Within SCAN+rVV10, LiCo2GaS4 (#121) is found to have a largest spin moment on one atom of 2.409 μB.

Within DFT-LDA, CoP2O6 (cobalt metaphosphate) (#162) (constrained to the CoAs2O6 lattice) is found to have a largest spin moment on one atom of 2.556 μB.

VB2F8 (#12) was studied in HSE06+D3(BJ), where its largest spin moment on one atom equals 2.470 μB.

Within PBEsol+SOC, NaTlFe2O4 (#5) is found to have a largest spin moment on one atom of 3.188 μB and a largest orbital moment on one atom, in size of 0.016 μB.

VSnS2Se2 (#164) ((0001) in-plane biaxial strain of +2%) was studied in HSEsol, where its largest spin moment on one atom equals 1.431 μB.

HfVSi2O7 (C2) (at 3 GPa) was studied in PBEsol+SOC, where its largest spin moment on one atom equals 2.574 μB and its largest orbital moment on one atom, in size equals 0.048 μB.

Within PBEsol+U, CoSnCl5F (#1) is found to have a largest spin moment on one atom of 2.707 μB.

PuCl3 (P63/m) (+1.5% biaxial strain in the (0001) plane) was studied in PBEsol+SOC, where its largest spin moment on one atom equals 4.646 μB and its largest orbital moment on one atom, in size equals 3.424 μB.

Within HSE06 hybrid DFT, TmLa2O4I (#123) is found to have a largest spin moment on one atom of 1.976 μB.

MoS2 (molybdenum disulfide) (#166) (constrained to the HfS2 lattice) was studied in HISS, where its largest spin moment on one atom equals 2.018 μB.

BaSrLaRuO6 (#146) was studied in SCAN0 (remark: not the ground state), where its largest spin moment on one atom equals 2.245 μB.

WVTe4 (#187) was studied in r2SCAN0, where its largest spin moment on one atom equals 1.755 μB.

Within r2SCAN+rVV10, Ba2V3O9 (#4) ((001) in-plane biaxial strain of +0.5%) is found to have a largest spin moment on one atom of 0.767 μB, an energy relative to the unstrained cell of 0.285 meV/atom and a mean in-plane stress, positive in tension of 0.653 GPa.

Mn5SSe3Te (#160) (constrained to the Zn5SSe3Te lattice) was studied in HSE06 hybrid DFT, where its largest spin moment on one atom equals 4.517 μB.

LaFeF6 (#225) was studied in r2SCAN meta-GGA, where its largest spin moment on one atom equals 4.198 μB.

KGdPo2 (#194) was studied in DD-RSH-CAM, where its largest spin moment on one atom equals 7.123 μB.

Ba2IrZnO6 (#225) ((001) in-plane biaxial strain of -1%) was studied in SCAN+rVV10 (remark: not the ground state), where its largest spin moment on one atom equals 1.502 μB.

Within PBEsol+U, Cu2NiPbO4 (P2/m) (on the lattice of Cu2NiSnO4) is found to have a largest spin moment on one atom of 1.772 μB.

Within WC, LiSrCuF6 (#149) (+2.25% uniaxial deformation along [1-100], cell otherwise fixed) is found to have a largest spin moment on one atom of 1.113 μB.

CrRu2Pb (#166) (constrained to the CrRu2Sn lattice) was studied in HSE06 hybrid DFT, where its largest spin moment on one atom equals 2.951 μB.

NiRhF6 (R-3) (+2.4% biaxial strain in the (0001) plane, other dimensions held) was studied in MS0, where its largest spin moment on one atom equals 1.793 μB.

MgVI4 (#166) (uniaxial strain ∥ [11-20]: +2.4%) was studied in PBE0, where its largest spin moment on one atom equals 2.837 μB.

Within HSE06 hybrid DFT, Cs2MoCl4Br2 (I4/mmm) is found to have a largest spin moment on one atom of 1.520 μB.

VHfS3Se (#156) was studied in HSE06 hybrid DFT, where its largest spin moment on one atom equals 1.251 μB.